Calculations on interstitial hydrogen near the interface between amorphous Al<sub>2</sub>O<sub>3</sub> and bixbyite In<sub>2</sub>O<sub>3</sub>(001) (amorphous Al<sub>2</sub>O<sub>3</sub> layer, 1.2 Å away from interface 1, bonded to 1 oxygen when the charge is +1 and to 2 indium when it is -1) with HISS (remark: one site in one model; a metastable level in HSE06; its depth differs with its charge; the same calculation in HSE06 missed its lab check) yield a transition level above valence band of bixbyite In2O3 (0/-1) of 2.31 eV.